Computed values

r²SCAN predicts that a gallium–bismuth defect pair (Ga_Si–Bi_Si) in diamond cubic Si (Fd-3m) (in its lowest form at each charge) has a lowest eigenvalue of the elastic dipole tensor in charge state 0 (positive for lattice expansion) of 10.6 eV, an intermediate eigenvalue of the elastic dipole tensor in charge state 0 (positive for lattice expansion) of 10.9 eV and an elastic dipole tensor, max. principal value (q = 0, > 0 for expansion) of 10.9 eV.
r²SCAN predicts that a Ga atom (bonded to 6 O; to 5 O without the defect; 3.68 Å from the defect) at an O vacancy (charge +2; the missing O was bonded to 2 Ga and 1 Zn; nearest metals Zn at 1.7 Å, Ga at 2.2 Å, Ga at 2.6 Å, Ga at 3.1 Å and Zn at 3.1 Å) in a-Ga-Zn-O (cation ratio Ga:Zn = 2:1) (remark: not checked against measurements; a learned potential made the glass; includes a lasting rearrangement of the glass; without the cell's charged background, about 0.2 eV higher per unit of positive charge; with the core hole its sign may differ) has an initial-state chemical shift of the Ga 1s binding energy from its mean in the defect-free film of -0.31 eV and a ΔEB(Ga 1s, initial state) with respect to the same site in the defect-free cell of -0.08 eV.
optB88-vdW//rev-vdW-DF2 predicts that the reaction CH2CN* → CHCN* + H* on Co/Si-terminated CoSi2(110) (remark: not checked against measurements) has an energy of reaction with all species adsorbed separately of 0.36 eV.
r2SCAN with semicore states gives an O atom (bonded to 2 In and 1 Zn at 1.97 to 2.06 Å) in a-In–Ga–Zn–O with cation ratio In:Ga:Zn = 5:1:6 (defect-free, quenched sample 7) (remark: such values missed their lab check; a learned potential made the glass) a ¹⁷O NMR quadrupolar coupling parameter C_Q of 6.30 MHz.
RPBE//rev-vdW-DF2 predicts that the splitting of surface-bound SiH₂I₂ into adsorbed SiHI₂ and one hydrogen adatom on the silicon-terminated (10-12) face of TaSi₂ precovered with 15.7 fluorine atoms per square nanometer (1.53 nm² cell) (remark: the layer has a lower arrangement that the search missed; the surface itself rearranges; the layer rearranges into a lower form than its reference; the search may have missed a lower arrangement of the layer; may include a further rebuilding of the surface) has a TS energy vs. gas-phase reactant of 1.84 eV.
r²SCAN gives an O atom (bonded to 2 In and 2 Zn; 3.35 Å from the defect) at an O vacancy (charge 0; the missing O was bonded to 2 In and 2 Zn; nearest metals In at 1.5 Å, Zn at 1.9 Å, Zn at 2.4 Å, In at 2.5 Å and Zn at 2.9 Å) in a-In-Zn-O (cation ratio In:Zn = 1:2) (remark: such values missed their lab check; a learned potential made the glass; includes a lasting rearrangement of the glass) a ¹⁷O NMR quadrupolar coupling parameter C_Q of -1.68 MHz and an asymmetry parameter of the nuclear quadrupole interaction of 0.34.
RPBE-D3//r2SCAN+rVV10 predicts that CoCp2 adsorbed on a free monolayer of WS2 (coverage 0.72 per nm², intact) (remark: not checked against measurements; the gap nearly closes, so it's sensitive to the cell and method) has an adsorption energy (negative if bound) of -0.58 eV.
ωB97M-V/SMD//B3LYP-D4 gives the aqueous-phase HCl attack that cleaves the Sc–O bond of the Sc-silicate model cluster Sc(OH)₂(H₂O)-OSi(OH)₃ (3 further explicit waters, etchant at 1 mol/L, its parts already together, a path on which the metal first binds the new group) (remark: this method missed its lab check; the metal has fewer neighbors than in many solids, so may react far more easily than its film; the metal may hold too few waters; ωB97M-V's barriers on metals are below measured ones; forms with a further bridge, which can be much lower, were left out) a gas-phase electronic contribution to the activation free energy at 25 °C of 37.6 kJ mol⁻¹, a solvation contribution to the Gibbs free energy of activation (implicit solvent, 25 °C) of 20.4 kJ mol⁻¹, a zero-point correction to the Gibbs free energy barrier at 25 °C of -2.2 kJ mol⁻¹, a thermal correction to ΔH‡ at 25 °C (ZPE not included) of -3.6 kJ mol⁻¹ and an activation entropy term −TΔS‡ at 25 °C of 7.5 kJ mol⁻¹.
HSE06 on r2SCAN geometries predicts that a Ga atom (bonded to 4 O; 2.87 Å from the defect) at an O vacancy (charge +2; the missing O was bonded to 2 Ga; nearest metals Ga at 2.2 Å, Ga at 2.7 Å, Ga at 2.9 Å, In at 3.4 Å and In at 3.5 Å) in a-In-Ga-O (cation ratio In:Ga = 1:2) (remark: such values missed their lab check; a learned potential made the glass; the sign means little, as η is near 1) has a quadrupole interaction constant C_Q of the ⁷¹Ga nucleus of 35.8 MHz.
HISS gives an O vacancy in amorphous In-Sn oxide (In:Sn = 5:1) (remark: a learned potential made the glass; not checked against measurements) a std. dev. over sites of the lowest single-hop barrier for the vacancy to move, charge +2 of 0.49 eV.
PBEsol on r2SCAN geometries gives the recoil ejection of O from the surface of bixbyite-structure Y₂O₃(111) carrying 3.1 bridging F per square nanometre after fluorination (kick along the outward normal to the O atom, which has 4 O-Y bonds to the surface and lies 1.78 Å below the highest atom, 1.94 nm² cell at 0 K) (remark: not checked against measurements) a ΔE for removal of neutral O to infinity (all atoms frozen) of 10.08 eV.
r2SCAN molecular dynamics gives the recoil ejection of Cl from the surface of Cl-covered monoclinic HfO₂(-111) with 2.3 terminal (on-top) and 6.9 bridging Cl per nm² (kick 50° from the outward normal at a random open azimuth to the Cl atom, which has 1 Cl-Hf bond to the surface and is outermost, 1.31 nm² cell at 0 K, one trajectory after a recoil of 9.236 eV) a normal translational energy En of Cl at time 11.64 fs of 3.16 eV, a normal translational energy En of Cl at time 25.7 fs of 2.38 eV, a normal translational energy En of Cl at time 39.38 fs of 1.93 eV, a normal translational energy En of Cl at time 55.43 fs of 1.56 eV, a normal translational energy En of Cl at time 73.83 fs of 1.25 eV and a normal translational energy En of Cl at time 94.5 fs of 1.07 eV.
rev-vdW-DF2 gives the surface reaction CH₃CO_ads → CH₂CO_ads + H_ads on RuAl(110), Al/Ru termination (remark: this method missed its lab check) a barrier height from the adsorbed reactant to the transition state of 0.51 eV.
DD-PBE0 on HSE06 geometries gives a vacancy–silicon defect pair (V_O–Si_Hf) in zircon-type HfSiO₄ (charge +1, spin 1/2, about Cs symmetry, nucleus: Si with 5 O at 1.69 to 1.98 Å and 1 Si at 2.54 Å, part of the defect, 4.28 Å from the atom with the most spin) (remark: this charge is never the stable one) an integrated spin magnetization in the atom's Voronoi volume of 0.008 electrons.
r²SCAN predicts that an O atom (bonded to 1 Ga and 2 Zn; 3.26 Å from the defect) at interstitial H (charge -1; as H on metal; nearest metals Ga at 1.7 Å, Zn at 1.8 Å, Ga at 2.8 Å, Ga at 3.0 Å and Ga at 3.1 Å) in amorphous In-Ga-Zn oxide (In:Ga:Zn = 1:4:1) (remark: such values missed their lab check; a learned potential made the glass; usually not the lowest form at this charge) has a ¹⁷O NMR quadrupolar coupling parameter C_Q of 4.58 MHz and an asymmetry parameter of the nuclear quadrupole interaction of 0.40.
PBEsol on r2SCAN geometries gives interstitial Rh in amorphous ZrO₂ (charge 0, mean over cells' lowest sites) (remark: not checked against measurements; a learned potential made the glass) a solution energy referenced to bulk Rh of 2.54 eV and an insertion energy relative to an isolated Rh atom of -4.13 eV.